First-principles data

We ran r2SCAN meta-GGA on CuInCr4S8 in R3m and found that its volume magnetization μ0M is 0.54 T and its spin polarization at the Fermi level is 100 %. We ran r2SCAN meta-GGA on MnP-type PdGe and found that its imaginary part of the interband dielectric function at 3 eV is 15 and its imaginary part of the interband dielectric function at 5 eV is 9.2. When NbCoNi6 in C2/m, No. 12 is calculated with r2SCAN meta-GGA, the avg. Bader vol. (Nb) is 12.1 Å³, the avg. Bader vol. (Co) is 10.7 Å³ and the avg. Bader vol. (Ni) is 11.4 Å³. When Cr2Si2O7 in C2/m is calculated with r²SCAN+U shifted to the HSE06 gap, the RI at 589 nm (close to the ab-plane normal) is 1.85, the real part of the refractive index for E ∥ b at 589 nm is 1.88 and the principal refractive index at 589 nm (6° from a) is 1.96. We ran r2SCAN meta-GGA on Sc6SbP3S2 in C2/m and found that its abs(CQ) for S is 1.22 MHz and its highest pure quadrupole resonance frequency of sulfur is 0.618 MHz. We ran r2SCAN meta-GGA on Zr4TiBi in C2/c, No. 15 and found that its L* (CIELAB colour) is 79, its CIELAB a* is 0.00, its CIELAB yellow-blue coordinate b* is 4 and its metric chroma C*ab is 4. When K3AuI in P2_1/m, No. 11 is calculated with r²SCAN+rVV10, the volume is 40.7 A^3/atom. We ran r2SCAN meta-GGA on TbTc2 in P6_3/mmc, No. 194 (remark: elastically unstable) and found that its stiffness matrix element C11 is 179 GPa, its stiffness matrix element C12 is 193 GPa, its stiffness matrix element C13 is 149 GPa, its stiffness matrix element C33 is 224 GPa and its stiffness matrix element C44 is 0.9 GPa. When SrNi2Sb2 in I4/mmm is calculated with r2SCAN meta-GGA, the g(EF) is 0.46 per eV per atom. We ran HSE06 hybrid DFT on C14H18N4O4S2 in P-1, No. 2 and found that its computed minimum direct energy gap is 3.28 eV and its computed band-gap energy (incl. SOC) is 3.21 eV. We ran r2SCAN meta-GGA on TaPd5Al in P4/mmm and found that its bulk modulus K is 183 GPa. We ran r²SCAN+SOC on Ag2HgSiS4 in I-42m and found that its VB spin splitting is 4 meV, its k-linear spin-splitting coefficient of the valence band is 0.18 eV Å and its spin splitting ΔCB is 0.00 meV. When Zr2Ni3Ge in P63/mmc is calculated with r2SCAN meta-GGA, the ρ × λ (worst axis) is 26.4 ×10⁻¹⁶ Ω m². We ran HSE06 hybrid DFT on CdAlAsSe in R3m, No. 160 and found that its computed minimum direct energy gap is 2.01 eV, its computed band-gap energy (incl. SOC) is 1.89 eV and its computed smallest same-k valence-to-conduction gap with SOC is 1.89 eV. We ran r2SCAN meta-GGA on Fe3B in Cmcm, No. 63 and found that its small-sphere absorption in water over the 400–700 nm range is 14 μm²/μm³ and its small-sphere absorption in water over the 700–1350 nm range is 5.3 μm²/μm³. When Rb2KMg2Cl7 in I4/mmm, No. 139 is calculated with r²SCAN+rVV10, the NN Mg–Cl separation is 2.47 Å, the NN Rb–Cl separation is 3.24 Å and the NN K–Cl separation is 3.45 Å. When Rb2Co2PdS4 in C2/m, No. 12 is calculated with r²SCAN shifted to the HSE06 gap, the computed absorption onset relative to the band gap is 0.22 eV, the photon energy at which the direct absorption coefficient reaches 10 μm⁻¹ is 2.52 eV, the 589 nm absorption coefficient due to k-conserving transitions is 0.061 per μm and the limiting efficiency of a 0.5-micrometre-thick solar cell based on the direct absorption spectrum is 15.9 %. When CsRbTiTe3 in C2/m, No. 12 is calculated with HSE06 hybrid DFT, the computed minimum direct energy gap is 1.44 eV, the computed band-gap energy (incl. SOC) is 1.41 eV and the computed smallest same-k valence-to-conduction gap with SOC is 1.41 eV. We ran r²SCAN+U+rVV10 on RbCrI3 in C2/c and found that its effective mass of holes at 3° to the a-axis is 3.1 mₑ, its hole effective mass along the b axis is 7.4 mₑ and its effective mass of holes at 3° to the ab-plane normal is 14 mₑ. We ran r2SCAN meta-GGA on Sc4TiNi5 in P4/mmm, No. 123 and found that its computed E_gap is 0.00 eV. We ran r²SCAN+rVV10 on La4Bi2N in P2_1/m, No. 11 and found that its avg. Bader charge (La) is 1.29 e, its avg. Bader charge (Bi) is -1.72 e and its avg. Bader charge (N) is -1.71 e. We ran r2SCAN meta-GGA on Rh4CuGa5 in P4/mmm, No. 123 (remark: metallic, and in good metals electrons carry most of the heat) and found that its B/G is 2.73, its vl is 5.25 km/s, its transverse speed of sound is 2.60 km/s, its vm is 2.92 km/s, its TD is 366 K and its lower limit of lattice thermal conductivity is 1.0 W m-1 K-1. When Ni15Zn4Al in P4/mmm, No. 123 is calculated with r2SCAN meta-GGA, the ρ × λ (worst axis) is 12.6 ×10⁻¹⁶ Ω m² and the transport spin polarization is 22 %. When La9AlGe3S21 in R3 is calculated with r2SCAN meta-GGA, the energy separation between the two highest valence bands is 0.01 eV. When YAgGe2 in P2_1/m, No. 11 is calculated with r2SCAN meta-GGA, the average interband ε₂ between 800 and 2500 nm is 35. When Pd8SnAs2 in C2/m, No. 12 is calculated with r2SCAN meta-GGA, the density of states at the Fermi level with spin-orbit coupling is 0.42 per eV per atom. When C10H7N3 in P-1, No. 2 is calculated with HSE06 hybrid DFT, the computed minimum direct energy gap is 3.47 eV and the computed band-gap energy (incl. SOC) is 3.47 eV. We ran r2SCAN meta-GGA on Li2Cu2O(SO4)2 in P42 and found that its effective mass of holes in the c direction is 3.9 mₑ. We ran r²SCAN+rVV10 on K2BiAlTe4 in I-42m, No. 121 and found that its potassium electric field gradient (Vzz) is -1.36 ×10²¹ V/m², its EFG asymmetry parameter η at the K site is 0.86, its abs(CQ) for K is 1.99 MHz, its highest pure quadrupole resonance frequency of potassium is 1.11 MHz, its bismuth electric field gradient (Vzz) is 3.10 ×10²¹ V/m² and its EFG asymmetry parameter η at the Bi site is 0.00. When Na2CdBr2Cl2 in Cmmm is calculated with r²SCAN+rVV10, the formation energy from the elements is -1.67 eV atom⁻¹. When SrZnNi2F8 in Cmmm, No. 65 is calculated with r²SCAN+U shifted to the HSE06 gap, the photon energy at which the direct absorption coefficient reaches 1 μm⁻¹ is 6.36 eV, the computed absorption onset relative to the band gap is 0.12 eV, the photon energy at which the direct absorption coefficient reaches 10 μm⁻¹ is 6.62 eV, the 589 nm absorption coefficient due to k-conserving transitions is 0.00 per μm and the limiting efficiency of a 0.5-micrometre-thick solar cell based on the direct absorption spectrum is 0.0 %. We ran r2SCAN meta-GGA on BaAu4In6 in P-6m2 and found that its barium electric field gradient (Vzz) is -4.43 ×10²¹ V/m², its EFG asymmetry parameter η at the Ba site is 0.00, its abs(CQ) for Ba is 25.3 MHz and its highest pure quadrupole resonance frequency of barium is 12.6 MHz.